Q: What does r2SCAN give for ordered ZnTe0.25Se0.75 [R3m]?
A: The heat of formation is -0.8 eV atom⁻¹.